Calculated properties

LAK on r²SCAN+rVV10 geometries predicts that 2H-MoS2 (P63/mmc) with As on 6.25% of the S sites (2.3×10²¹ cm⁻³) (bulk layered crystal, periodic array of neutral dopants, at the undoped r2SCAN+rVV10 lattice, no spin-orbit coupling) (remark: not checked against measurements) has an energy of the conduction valley at K relative to the band edge (undoped host) of 0.039 eV.

r²SCAN on r²SCAN+rVV10 geometries gives 2H-MoS2 (P63/mmc) with Ta on 12.5% of the Mo sites (2.3×10²¹ cm⁻³) (bulk layered crystal, periodic array of neutral dopants, at the undoped r2SCAN+rVV10 lattice, no spin-orbit coupling) (remark: not checked against measurements) an energy of the conduction valley at K relative to the band edge (undoped host) of 0.064 eV.

r²SCAN on r²SCAN+rVV10 geometries gives Ta-doped 2H-MoTe₂ (P63/mmc, 12.5% of Mo sites substituted, 1.6×10²¹ cm⁻³) (bulk layered crystal, periodic array of neutral dopants, at the undoped r2SCAN+rVV10 lattice, no spin-orbit coupling) (remark: not checked against measurements) an energy of the conduction valley at K relative to the band edge (undoped host) of 0.139 eV, a change on doping in the energy of the conduction valley at K relative to the band edge of 0.032 eV, a depth of the valence valley at K below the valence band edge (undoped host) of 0.071 eV and a change on doping in the depth of the valence valley at K below the valence band edge of -0.062 eV.